[vdW-DF-C09] marrite (AgPbAsS3), (001) surface plane, slab thickness = 10.8 Å: conduction band minimum below the vacuum level = 3.7 eV
[rVV10] Ti2Sn3S4Se6 in No. 8, nanosheet, 1L (remark: doubtful): conduction band minimum below the vacuum level = 5.6 eV
[HSE06] CsH2I in No. 59, (100) surface plane, slab thickness = 10.8 Å: conduction band minimum below the vacuum level = 1.0 eV
[HSE06] RuTlTeO6 in No. 149, (11-20) surface plane, slab thickness = 7.9 Å (remark: doubtful): conduction band minimum below the vacuum level = 6.1 eV
[PBEsol+D3] GaBNP, Ga(B)^0 in a sheet, simulation box of 32 atoms (remark: doubtful): conduction band minimum below the vacuum level = 4.1 eV
[HSE06@PBE] In2AlSb3 in No. 44, (010) surface plane, slab thickness = 6.8 Å: conduction band minimum below the vacuum level = 4.2 eV
[LDA] GaB2As2Sb in No. 44, (100) surface plane, slab thickness = 7.1 Å: conduction band minimum below the vacuum level = 4.7 eV
[HSE12] AlB2P2As in No. 119, (100) surface plane, slab thickness = 8.6 Å: conduction band minimum below the vacuum level = 4.9 eV
[HSE06] K3F2Br in No. 71, (100) surface plane, slab thickness = 10.7 Å: conduction band minimum below the vacuum level = 1.1 eV
[r2SCAN] PtTe2, nanosheet: conduction band minimum below the vacuum level = 4.1 eV
[HSEsol] SrGeV2O8 in No. 12, (100) surface plane, slab thickness = 4.2 Å: conduction band minimum below the vacuum level = 5.2 eV
[HSE06] Li2BaSrBi2 in No. 164, (11-20) surface plane, slab thickness = 7.4 Å: conduction band minimum below the vacuum level = 2.9 eV
[HSEsol] In3GaPAs3 in No. 8, (010) surface plane, slab thickness = 4.2 Å: conduction band minimum below the vacuum level = 3.4 eV
[optB88-vdW] SrScCuTe3 in No. 11, (010) surface plane, slab thickness = 4.2 Å: conduction band minimum below the vacuum level = 3.4 eV
[HSE06] Bi2S2Se, nanosheet: conduction band minimum below the vacuum level = 5.2 eV
[optB86b-vdW] WMoSSe3 in No. 11, nanosheet, 2-layer slab: conduction band minimum below the vacuum level = 3.8 eV